DFT results

compound & system & theory & remark & result \\
\hline
a-SiO$_{2}$ with a surface OH coverage of 4.1 per nm² & reaction O-H* + ZrCp(NMe2)3 → O-Zr(C5H5)(NMe2)2* + HNMe2 (ZrCp(NMe2)3 = (cyclopentadienyl)tris(dimethylamido)zirconium) at a full inhibitor layer of (dimethylamino)trimethylsilane (bound by SiMe3(NMe2) + H* → SiC3H9* + C2H7N; 2.8 per nm²), less one molecule per cell,, cell footprint 1.45 nm², gas pressure set to 10 Pa & transition-state theory on rev-vdW-DF2//r²SCAN+rVV10 & not checked against measurements; an unconfirmed saddle; one patch of a glass that a learned potential made; the slab has a lower form; with estimated vibrations & Arrhenius activation energy of the reaction from the adsorbed state (250 °C) 0.17 eV; log10 of the rate constant of the reaction from the adsorbed state in s⁻¹ (250 °C) 10.1; log10 of the reverse rate constant in s⁻¹ (250 °C) 11.7; log10 of the reaction probability per collision (250 °C) -3.3 \\
monoclinic HfO$_{2}$(001) (aminated, bridging NH$_{2}$: 3.8 nm⁻², bridging OH: 3.8 nm⁻²) & reaction N-H* + MoCl5 → N-MoCl4* + HCl, 1.06 nm² supercell & optB88-vdW//r²SCAN+rVV10 & r2SCAN+rVV10 missed its lab check on barriers; other bonds change too; the adsorbed molecule has a nearly broken bond; the slab has a lower form & activation barrier (from the adsorbed state) 0.91 eV \\
Si$_{0.5}$Ge$_{0.5}$(100) terminated with OH on the Si atom and H on the Ge atom of every dimer, on alternate sides of the row & tetrakis(dimethylamido)hafnium adsorbed on a full inhibitor layer of (dimethylamino)trimethylsilane (bound by SiMe3(NMe2) + H* → SiC3H9* + C2H7N; 3.3 per nm²), less one molecule per cell,, cell footprint 1.22 nm², gas pressure set to 10 Pa & transition-state theory on r²SCAN+rVV10 & not checked against measurements; one random arrangement of the alloy; with estimated vibrations & log10 of the equilibrium fractional coverage by the intact molecule, ignoring reactions (250 °C) -8.5 \\
clean (100)-oriented TiN surface & reaction [C4H7O]* + HfCl4 → Cl* + [C4H7O]HfCl3* at a full inhibitor layer of butanal (bound by butanal → C4H7O* + ½ H2; 5.6 per nm²), less one molecule per cell,, cell footprint 1.78 nm², gas pressure set to 10 Pa & transition-state theory on r²SCAN+rVV10 & not checked against measurements; from a constrained structure, not a true saddle; in the adsorbed product the ligand only bridges to the surface; the rate leaves out the wait in a deeper state, so may be far too fast; the top may be a constrained point on the way into the layer; the top of the way in, as none of the reaction's own was located; with estimated vibrations & log10 of the reverse rate constant in s⁻¹ (250 °C) -4.3 \\
bare W(110) & tricarbonyl(trimethylenemethane)ruthenium adsorbed on a full inhibitor layer of aniline (bound by aniline → C6H6N* + ½ H2; 2.7 per nm²), 1.48 nm² cell & transition-state theory on optB88-vdW//r²SCAN+rVV10 & not checked against measurements; with estimated vibrations & Arrhenius activation energy of molecular desorption (250 °C) 0.70 eV; log10 of the rate constant of molecular desorption in s⁻¹ (150 °C) 9.2; log10 of the rate constant of molecular desorption in s⁻¹ (250 °C) 10.8; log10 of the rate constant of molecular desorption in s⁻¹ (350 °C) 11.9 \\
amorphous Al2O3 with 7.2 OH per nm², carrying the product of O-H* + Ru(acac)2(CO)2 → O-Ru(acac)(CO)2* + Hacac & reaction Ru(acac)(CO)2* + H2 → RuH(CO)2* + Hacac, 2.22 nm² cell, gas at 10 Pa & transition-state theory on HSE06-D3(BJ)//r²SCAN+rVV10 & not checked against measurements; one patch of a glass that a learned potential made; the slab has a lower form & Arrhenius activation energy of the reaction from the adsorbed state (250 °C) 0.90 eV; log10 of the rate constant of the reaction from the adsorbed state in s⁻¹ (250 °C) 4.1; log10 of the reverse rate constant in s⁻¹ (250 °C) 3.7; Arrhenius activation energy of desorption of the gaseous product (250 °C) 0.90 eV; log10 of the rate constant of desorption of the gaseous product in s⁻¹ (250 °C) 9.8; log10 of the reaction probability per collision (250 °C) -5.6 \\
pristine Co(0001) & reaction CCTBA → C12H9Co2O6* + H* (by C-H scission; CCTBA = dicobalt hexacarbonyl tert-butylacetylene), 1.47 nm² supercell & r²SCAN+rVV10 & - & Bader charge of the reacting C atom at the transition state -0.57 e; Bader charge of the reacting H atom at the transition state -0.08 e \\
wurtzite CoO(0001) with 5.7 bridging OH per nm² (a model of cobalt's native oxide), carrying the product of MoO2Cl2 → MoO2Cl* + Cl* & reaction MoO2Cl* + H2 → MoHO2* + HCl, 1.40 nm² supercell & r²SCAN+rVV10 & - & length of the new Mo-H bond in the product 1.72 Å \\
clean (110)-oriented NiAl surface & reaction Hf(NMe2)4 → Hf(NMe2)3* + NMe2* (Hf(NMe2)4 = tetrakis(dimethylamido)hafnium) at a full inhibitor layer of butanethiol (bound by BuSH → C4H9S* + ½ H2; 6.5 per nm²), less one molecule per cell,, cell footprint 0.92 nm², gas pressure set to 10 Pa & transition-state theory on optB88-vdW//r²SCAN+rVV10 & not checked against measurements; a lower path may exist; a product has no bond to the surface, and might desorb; a surface atom is drawn up, over an unknown barrier; an inhibitor lifts off the surface, over an unknown barrier; an unconfirmed saddle; includes a rearrangement of the surface; the inhibitors move aside, over an unknown barrier; the product can fall back, so it assumes a further step that takes 1 s; the reference layer relaxed to a lower form; with estimated vibrations & log10 of the net rate per site in s⁻¹, ignoring competing reactions (150 °C) -30.2; log10 of the net rate per site in s⁻¹, ignoring competing reactions (250 °C) -28.2; log10 of the net rate per site in s⁻¹, ignoring competing reactions (350 °C) -26.8 \\
pristine Mo(110) & MoF6 adsorbed on a full inhibitor layer of bis(dimethylamino)dimethylsilane (bound by SiMe2(NMe2)2 → SiC6H17N2* + ½ H2; 2.0 per nm²), 1.54 nm² supercell & transition-state theory on optB88-vdW//r²SCAN+rVV10 & not checked against measurements; the adsorbed precursor is ionized, so this holds only at about one per cell; with estimated vibrations & Arrhenius activation energy of molecular desorption (400 °C) 2.29 eV; log10 of the rate constant of molecular desorption in s⁻¹ (250 °C) -6.8; log10 of the rate constant of molecular desorption in s⁻¹ (400 °C) -1.9; log10 of the rate constant of molecular desorption in s⁻¹ (550 °C) 1.3 \\
pristine Ru(0001) & bis(cyclopentadienyl)dimethylhafnium adsorbed on a full inhibitor layer of 3-hexyne (bound by hexyne → C6H9* + ½ H2; 3.2 per nm²), less one molecule per cell,, 1.57 nm² supercell & transition-state theory on r²SCAN+rVV10 & not checked against measurements; with estimated vibrations & log10 of the rate constant of molecular desorption in s⁻¹ (150 °C) 11.9 \\
bare Cu(100) & reaction C5H14NSi* → CH2* + C4H12NSi* at a full inhibitor layer of (dimethylamino)trimethylsilane (bound by SiMe3(NMe2) → SiC5H14N* + ½ H2; 2.0 per nm²), 1.01 nm² cell & optB88-vdW//r²SCAN+rVV10 & r2SCAN+rVV10 missed its lab check on layers' densities and losses; the products may lie far above their lowest places & reaction energy (to the adsorbed products) 1.11 eV \\
β-Si3N4(0001) with 6.0 OH and 6.0 NH per nm² & MoCl5 adsorbed on a full inhibitor layer of bis(dimethylamino)dimethylsilane (bound by SiMe2(NMe2)2 + H* → SiC4H12N* + C2H7N; 2.0 per nm²), 1.50 nm² cell & transition-state theory on HSE06-D3(BJ)//r²SCAN+rVV10 & not checked against measurements; the slab has a lower form; with estimated vibrations & log10 of the rate constant of molecular desorption in s⁻¹ (250 °C) 12.3 \\
bare CoSi2(111), ending in a Si-Co-Si trilayer & reaction Ru(tmm)(CO)3 → Ru(tmm)(CO)2* + CO* (with further changes of bonds; Ru(tmm)(CO)3 = tricarbonyl(trimethylenemethane)ruthenium), 1.10 nm² cell & r²SCAN+rVV10 & - & Bader charge of the reacting Co atom at the transition state -0.65 e; Bader charge of the reacting Ru atom at the transition state 0.53 e; Bader charge of the reacting C atom at the transition state 0.49 e \\
2×1 reconstruction of Si(100) with one NH$_{2}$ and one H coadsorbed on each dimer and NH$_{2}$ at the same end of every dimer in a row & reaction Mo(CO)6 → MoC6O6(NH2)* (in which the surface's Si-N bond parts, with what it took from the surface in brackets), cell footprint 1.18 nm², gas pressure set to 10 Pa & transition-state theory on r²SCAN+rVV10 & this method missed its lab check on sticking probabilities; with estimated vibrations & log10 of the prefactor of the reaction from the adsorbed state in s⁻¹ (250 °C) 10.5; log10 of the rate constant of the reaction from the adsorbed state in s⁻¹ (250 °C) -0.7 \\
hydroxylated m-ZrO$_{2}$($\bar{1}$11) with 4.5 bridging OH/nm² & reaction [C2H5O]* + MoCl5 → Cl* + [C2H5O]MoCl4 at a full inhibitor layer of ethanol (bound by EtOH + OH* → C2H5O* + H2O; 4.5 per nm²), 1.33 nm² supercell & optB88-vdW//r²SCAN+rVV10 & not checked against measurements & reaction energy (from the separated reactants to the separated products) -0.45 eV \\